| formula | space group | theory | result |
|---|---|---|---|
| YNi2PaO6 | P2_1/c, No. 14 | r2SCAN+U | nearest neighbours (Ni–O) 1.97 Å; nearest neighbours (Pa–O) 2.13 Å; nearest neighbours (Y–O) 2.22 Å |
| Y2Pt3ZnAl4 | P-4m2, No. 115 | DFT-r2SCAN | theoretical band gap with spin-orbit coupling 0.00 eV |
| Cd4GeS6 | Cc | r2SCAN shifted to the HSE06 gap | refractive index at 589 nm (along b) 2.47; refractive index at 589 nm (at 19° from c) 2.48; refractive index at 589 nm (at 39° from a) 2.49 |
| SrAcAgS3 | Cmcm, No. 63 | DFT-HSE06 | theoretical band gap 2.92 eV |
| Co2GaGe | P4/mmm, No. 123 | DFT-r2SCAN | mean Bader charge (Co) -0.22 e; mean Bader charge (Ga) 0.33 e; mean Bader charge (Ge) 0.12 e |
| Ca5In2Sb6 | Pbam | r2SCAN+rVV10 | mean Bader basin volume (Ca) 15.2 Å³; mean Bader basin volume (In) 25.7 Å³; mean Bader basin volume (Sb) 44.2 Å³ |
| Ca3La3Pd4 | Amm2 | DFT-r2SCAN | reflectance (450 nm) 44 %; reflectance (550 nm) 53 %; reflectance (633 nm) 55 %; reflectance (650 nm) 55 % |
| HfTa2Ru | Immm, No. 71 | DFT-r2SCAN | volume 17.5 Å³/atom |
| LaAgZn3 | P6_3/mmc, No. 194 | DFT-r2SCAN | mean Bader basin volume (La) 23.8 Å³; mean Bader basin volume (Ag) 20.2 Å³; mean Bader basin volume (Zn) 19.1 Å³ |
| CsPb(BF4)Cl2 | P-4m2, No. 115 | DFT-r2SCAN | electron effective mass 1.10 m_e |
| Pd3InSn2 | Cmcm, No. 63 | DFT-r2SCAN | states at the Fermi level per eV per atom of its element (Pd 4d) 0.23; states at the Fermi level per eV per atom of its element (In 5s) 0.078; states at the Fermi level per eV per atom of its element (In 5p) 0.42; states at the Fermi level per eV per atom of its element (Sn 5s) 0.070; states at the Fermi level per eV per atom of its element (Sn 5p) 0.57 |
| CaCuScTe3 | P21/m | r2SCAN+rVV10 | electron effective mass 0.48 m_e |